Computed values

Within r2SCAN+rVV10, a tetragonal ZrH₂ (101)/hcp Os (0001) junction, coincidence cell 3 is found to have a work of separation of 3.69 J/m², a shortest distance across of 1.82 Å and a contact potential of -1.63 eV.
Within r2SCAN+rVV10, a trigonal HfTe₂ (0001)/hexagonal perovskite Ba₅Ta₄O₁₅ (0001) junction (remark: this method failed a lab check: work of separation) is found to have a work of separation of 0.318 J/m².
Within r2SCAN+rVV10, a rhombohedral BiI₃ (0001)/rhombohedral Sb₂Te₃ (0001) junction is found to have a work of separation of 0.250 J/m², a shortest distance across of 4.07 Å and an interface dipole of -0.0319 eV.
a-GeO₂ on top of GaN was studied in dielectric-dependent PBE0 (remark: a learned potential made the glass), where its theoretical insulator gap equals 6.64 eV.
Within r2SCAN+rVV10, Fm-3m Pt(111) on C2/c Ta2O5(100) is found to have a shortest distance across of 2.10 Å and an interface dipole of 0.485 eV.
an orthorhombic Cu₂SnTe₃ (010)/cubic Cu₃VS₄ (110) junction was studied in r2SCAN+rVV10 (remark: this method failed a lab check: work of separation), where its work of separation equals 0.685 J/m².
an InOBr/InSe van der Waals heterostructure was studied in r2SCAN+rVV10 with HSE06 band edges, where its electron barrier from the lower sheet into the upper equals -0.213 eV.
Within r2SCAN+rVV10 with HSE06 band edges, a PdSe₂/WTe₂ van der Waals heterostructure is found to have an electron barrier from the lower sheet into the upper of -0.0301 eV.
Within r2SCAN+rVV10, a cubic CoSi₂ (110)/orthorhombic Ca₂Ga₂O₅ (010) junction is found to have a shortest distance across of 1.73 Å and an interface dipole of 0.945 eV.
a rhombohedral Bi₄Se₃ (0001)/L12 NbIr₃ (111) junction was studied in r2SCAN+rVV10, where its work of separation equals 1.91 J/m², its shortest distance across equals 2.68 Å and its contact potential equals -1.20 eV.
Within r2SCAN+rVV10 with HSE06 band edges, P-3m1 SnSe2(0001) on Ibam SiS2(110) is found to have a valence offset (film less substrate) of 0.467 eV and a conduction offset (film less substrate) of -2.14 eV.
Within r2SCAN+rVV10 with HSE06 band edges, the tetragonal BiOBr (001)/cubic ZnS (110) heterointerface is found to have a valence offset (film less substrate) of -1.01 eV and a conduction offset (film less substrate) of -1.62 eV.